{"compound": "S on the Al site at the (112)[1-10] symmetric tilt grain boundary in θ-CuAl2", "system": "1 solute atom per 0.83 nm²", "method": "RPBE", "remark": "not checked against measurements; the fracture surfaces are metastable", "free-surface minus interface segregation energy per solute atom (Rice-Wang, negative = embrittling), with the solute at its as-cleaved surface site [eV]": -1.47}
{"compound": "the reaction Rh(CH2CHCH2)3* → Rh(CH2CHCH2)2* + CH2CHCH2* on Rh(111) precovered with 10.2 O per nm²", "system": "1.57 nm² cell", "method": "harmonic transition-state theory on optB88-vdW//rev-vdW-DF2", "remark": "the same calculation in rev-vdW-DF2 missed its lab check on clean surfaces' barriers; the path may rise further; only an estimate, as no saddle converged; may be too fast, as any rise to the separated fragments isn't counted", "lg(k_fwd/s⁻¹) at 200 °C": 11.3, "lg(k_fwd/s⁻¹) at 300 °C": 11.5, "lg(k_fwd/s⁻¹) at 400 °C": 11.6}